r2SCAN+rVV10 gives La2Ni2Te [P63/mmc] a magnetic moment of 0.0 Bohr magnetons per atom.
r2SCAN predicts that ScNi3Si2 [C2/m] has an enthalpy of formation of -0.8 eV/atom.
r2SCAN predicts that the (110) surface of TiTaRu2 [Fm-3m] (remark: on (110), O next to Ti, H to Ru and Ta) has an EFS(H2O dissociation, adjacent fragments, r²SCAN) of -1.98 eV.
r2SCAN predicts that Ba3Sr4O7 [R-3m] has an area-averaged γ of the equilibrium crystal shape (ECS) of 0.485 J m-2, a Wulff area ratio A_{hkl}/A_total for the dominant form of 100 %, a Wulff shape flatness of 1, a Wulff shape elongation of 1.01, a sphericity of the equilibrium crystal shape of 0.81 and a formation energy of a 5 nm nanoparticle of -2.775 eV/atom.
r2SCAN gives TiNb2C2 (013) [Fddd] a r2SCAN E_ads(NH3, molecular) of -1.03 eV.
r2SCAN gives a neutral S vacancy in Ta6Nb3Te2S3 [P21/m] (S-rich) a defect formation energy of 3.0 eV.
r2SCAN gives Zr7Pd3 (105) [P4/mmm] a surface energy γ of 1.6 J m-2.
r2SCAN predicts that Mg3MoO6 [R3] has a mass density of 4.22 g/cm3, an energy relative to competing phases of 43 meV atom⁻¹ and a cohesive energy of 5.42 eV/atom.
r2SCAN predicts that RuAsSe (100) [P21/c] has a workfunction of 5.0 eV.
r2SCAN gives NbCo6Al5 [Cmmm] a calculated band-gap energy of 0.0 eV.
HSE06 gives HgBeS2 [I-42d] a calculated direct band gap of 2.49 eV and a calculated band gap with SOC of 2.49 eV.
r2SCAN+rVV10 gives TaXe8I7F56 (100) [I4] a surface energy γ of 0.2 J m-2.
r2SCAN gives Sc3Rh2Hg3 (10-10) [P-62m] a workfunction of 4.0 eV.
r2SCAN predicts that the (101) surface of TaRhGa [Pnma] has a workfunction of 4.5 eV.
r2SCAN predicts that Fe3Al2Si3 [P-1] has a mass density of 5.31 g/cm3, an energy relative to competing phases of -14 meV atom⁻¹ and a cohesive energy of 4.69 eV/atom.
r2SCAN+rVV10 predicts that Rh3TlPbSe2 [R-3m] has a magnetic moment of 0.0 Bohr magnetons per atom.